DFT results

We ran DFT (PBE) on a neutral native magnesium interstitial (Mg_i) in intermetallic LiCaMg2 (#123) (32 atoms/cell) and found that its largest displacement of a host atom is 3.072 Å.

We ran DFT (PBEsol) on a neutral native oxygen interstitial (O_i) in tantala (Ta2O5) (#65) (28 atoms/cell) and found that its largest displacement of a host atom is 0.724 Å.

When a neutral native lanthanum interstitial (La_i) in intermetallic MgLa6In (#8) (24 atoms/cell) is calculated with DFT (PBE), the largest displacement of a host atom is 2.609 Å.

When a neutral native zirconium interstitial (Zr_i) in zirconium ditelluride (ZrTe2) (#164) (27-atom supercell at -0.75% (0001) epitaxial strain) is calculated with PBE+D3(BJ), the largest displacement of a host atom is 0.157 Å.

We ran DFT (PBE) on neutral hydrogen at an interstitial site (H_i) in Al1 As1 B1 Sb1 (#160) (28 atoms/cell) and found that its largest displacement of a host atom is 0.651 Å.

We ran DFT (PBEsol) on neutral nitrogen at an interstitial site (N_i) in Ti5Te4 (titanium telluride) (#87) (27 atoms/cell) and found that its largest displacement of a host atom is 0.207 Å.

We ran DFT (r2SCAN) on a neutral fluorine monovacancy (VF) (4-fold site) in sodium magnesium fluoride (NaMgF3) (#62) (40 atoms/cell) and found that its largest displacement of a host atom is 0.070 Å.

We ran DFT (PBE) on a neutral native gold interstitial (Au_i) in intermetallic ScAu3 (#194) (24 atoms/cell) and found that its largest displacement of a host atom is 0.618 Å.

We ran DFT (PBE) on a neutral vanadium monovacancy (v_V) (5-fold site) in vanadium(V) oxide (V2O5) (#62) (28 atoms/cell) and found that its largest displacement of a host atom is 1.557 Å.

We ran DFT (PBEsol) on a neutral Se interstitial in Sc2ZrAs2Se2 (Pmmm) (28-atom cell) and found that its largest displacement of a host atom is 1.402 Å.

We ran DFT (PBEsol) on a neutral O interstitial in Sc2InN3 (Immm) (under +2.4% of biaxial strain in the (001) plane ({110} on the underlying cubic axes), 30-atom cell) and found that its largest displacement of a host atom is 0.564 Å.

We ran DFT (r2SCAN) on a neutral H interstitial in C15 ZrV2 (Fd-3m) (24-atom cell) and found that its largest displacement of a host atom is 0.107 Å.